Computed values

Sc2ZrAlC in P4/mmm, neutral Zr vacancy, 30-atom cell by r2SCAN+D3(BJ) => mean density of states in a window of roughly ±0.4 eV centred on E$_F$ 0.337 states/eV per atom
Ti2PdSi2 in P4/mbm, neutral Ti vacancy, 30-atom cell by OFR2 => mean density of states in a window of roughly ±0.4 eV centred on E$_F$ 0.604 states/eV per atom
Sc$_4$AlN$_5$ in I4/m, neutral vacancy on the Sc sublattice, 30-atom supercell by AM05 (remark: doubtful: the moment doesn't fit the electron count, so bands are partly filled on this k-mesh) => total spin moment per cell 0.772 μ_B, maximum site-projected spin moment 0.156 μ_B
Cu$_3$Sn in P6$_3$/mmc, Ir-for-Sn substitution, substitution level 1/6 by GGA-PBEsol => mean density of states in a window of roughly ±0.4 eV centred on E$_F$ 0.349 states/eV per atom
ZrAsS in C2/m, neutral Zr vacancy, 30-atom cell by HSE06 => mean density of states in a window of roughly ±0.4 eV centred on E$_F$ 0.184 states/eV per atom
Zr$_3$TiTe$_8$ in R$\bar{3}$m, 2D sheet, 3-layer slab by LDA => E$_{vac}$ − E$_F$ 5.21 eV
TaNbIn in I4mm, Ga-for-In substitution, substitution level 1/9 by HSE06 => mean density of states in a window of roughly ±0.4 eV centred on E$_F$ 0.573 states/eV per atom
(110) CoPt$_5$ surface in P4/mmm, 7.7-Å-thick slab by HSE06 => E$_{vac}$ − E$_F$ 5.40 eV